Formula; Symmetry; Case; Method; Remark; Result
Ir(acac)(CO)2 on B-covered Ir(211) at 2.2 B per nm²; -; 1.82 nm² cell, acac: acetylacetonate; rev-vdW-DF2; -; "shortest adsorbate-to-substrate Ir–B bond distance 2.02 Å; nearest-neighbour distance from adsorbate Ir to surface Ir 2.71 Å; shortest adsorbate-to-substrate C–Ir bond distance 1.95 Å; r_max(C–C), adsorbate-internal bonds 1.50 Å; Ir–O bond distance in the adsorbate 2.03 Å; maximum C-O bond length within the adsorbate 1.29 Å"
ZrSi2; Cmcm; Na replacing Si (Na_Si), the lowest of the inequivalent sites; PBEsol on r²SCAN geometries; not checked against measurements; solution energy of Na relative to bulk Na and bulk Si 2.09 eV
slab model of the orthorhombic Pca21 Hf0.5Zr0.5O2 (101) surface (free-standing, 8 cation layers); -; polar axis c, Hf and Zr in alternate planes, with 2 H2O taken up on each face per 37 Å² cell; one-shot HSE06 on r²SCAN+rVV10 orbitals and geometries; "not checked against measurements; it may have no barrier to the lower form; sensitive to the arrangement of H; only metastable; the k-mesh can miss a band edge"; "ionisation energy I of the surface with negative bound charge 6.73 eV; EA (negative polar face) 2.63 eV"
Rh2Si; Pnma; (001) facet, Co2Si-type structure, axes b < a < c, 22.1 Å slab, relaxed in the 1×1 cell, cut between atomic planes 0.80 Å apart, with Rh outermost on both sides, for the Rh atom 0.77 Å below the outermost atom; DFT (r2SCAN); r2SCAN probably overstates the clean faces' magnetism; "vertical shift from the bulk lattice site (positive towards the vacuum) 0.00 Å; displacement parallel to the surface from the ideal bulk site 0.03 Å; Bader charge -0.52 e; shortest Rh-Si interatomic distance 2.374 Å"
m-ZrO2; -; Be replacing Zr (Be_Zr), charge -1, spin 1/2, about C1 symmetry, nucleus: O with 3 Zr at 2.12 to 2.27 Å and 1 O at 2.19 Å, with the most spin; DD-PBE0 on HSE06 geometries; this charge is never the stable one; "¹⁷O hyperfine coupling (Axx + Ayy + Azz)/3 -33.9 MHz; anisotropic part b of the ¹⁷O hyperfine interaction (A∥ = a_iso + 2b) -100 MHz; ¹⁷O NQCC -10.4 MHz; Voronoi spin population of the atom 0.640 electrons"
the aqueous oxidation of the Si-H bond of Si-H at a corner of a ten-atom cage cut from silicon and capped with H, as on a (111) face (a cluster model of silicon) by H2SO5; -; 3 further explicit waters, etchant at 1 mol/L, its parts already together, one-step oxidation; ωB97M-V/SMD//B3LYP-D4; "this method missed its lab check; B3LYP-D4 and ωB97M-V disagree, so the saddle may be misplaced; probably too high, as this functional overestimates saddles with a long O-O bond"; "activation free energy at 25 °C (largest rise from the reactants or any earlier minimum) 136.8 kJ/mol; log10 of the per-bond transition state theory rate in s⁻¹ at 25 °C with 1 M preformed etchant complex -11.2"
amorphous In-Ga oxide (In:Ga = 1:5); -; "Ga atom (bonded to 4 O; 3.08 Å from the defect) at an O vacancy (charge +2; the missing O was bonded to 4 Ga; nearest metals Ga at 2.1 Å, Ga at 2.3 Å, Ga at 2.4 Å, Ga at 2.7 Å and Ga at 3.1 Å)"; HSE06 on r²SCAN geometries; "such values missed their lab check; a learned potential made the glass; includes a lasting rearrangement of the glass"; ⁷¹Ga C_Q 17.5 MHz
cubic Y2O3; Ia-3; interstitial H next to interstitial O, charge -1, C1 symmetry, local vibrational mode: the 2nd highest of 5, a bend or wag of H across its bond to O; HSE06 at r²SCAN's lattice; -; harmonic frequency ω 1698 cm^-1
gaseous TiCl2(NEtMe); -; name: dichloro(ethylmethylamido)titanium; binary-encounter-Bethe (BEB) theory on G0W0 levels//ωB97X-D3(BJ); not checked against measurements; "total electron-impact ionization cross section at 70 eV 21.7 Å²; total electron-impact ionization cross section at 100 eV 21.0 Å²; total electron-impact ionization cross section at 200 eV 16.6 Å²; total electron-impact ionization cross section at 500 eV 9.70 Å²; total electron-impact ionization cross section at 1000 eV 5.87 Å²"
O diffusion into the Si-terminated hexagonal MoSi2(10-11) surface; -; the most weakly bound atom of an adsorbed layer of 5.6 O atoms/nm² (4 per cell), with the others left on the surface, from its most stable site on the surface to that up to 2.15 Å deep; rev-vdW-DF2; "not checked against measurements; the saddle leads to a state with a displaced host atom"; overall energy barrier without zero-point correction 2.03 eV
α-GaN; -; pair made of Si replacing Ga and Fe replacing Ga (Si_Ga–Fe_Ga), charge +1, spin 5/2, about C1 symmetry, nucleus: Fe with 4 N at 1.95 to 2.03 Å, part of the defect and with the most spin; r²SCAN on HSE06 geometries; -; Voronoi spin population of the atom 4.000 electrons
acid dissociation [Hg(HSO4)(H2O)5]⁺ ⇌ [Hg(SO4)(H2O)5] + H⁺ in water; -; ligand, in any protonation state: sulfate; ωB97M-V/SMD//B3LYP-D4 with 12 explicit outer waters; "this method missed its lab check; the method's mean absolute error on like measurements is 1.6 log units"; "−log Ka at 25 °C -0.8; ΔG°_rxn(25 °C) -4.6 kJ/mol"